DFT results

| Formula | Case | Theory | Remark | Result |
|---|---|---|---|---|
| the reactant complex of the gas-phase insertion Ta(CH3)3Cl2 + SiF2 → Ta(SiClF2)(CH3)3Cl | singlet | PBE0-D3(BJ)//ωB97X-D3(BJ) | not checked against measurements | enthalpy at 298 K relative to the separated reactants -17.8 kJ/mol |
| a-InGaO (In:Ga = 2:1) | O atom (bonded to 2 In and 1 Ga; 2.92 Å from the defect) at an O vacancy (charge 0; the missing O was bonded to 2 In and 1 Ga; nearest metals Ga at 1.7 Å, In at 1.9 Å, In at 2.4 Å, In at 3.0 Å and Ga at 3.1 Å) | r2SCAN | such values missed their lab check; a learned potential made the glass | quadrupole coupling C_Q of ¹⁷O 5.36 MHz; field-gradient asymmetry η 0.47 |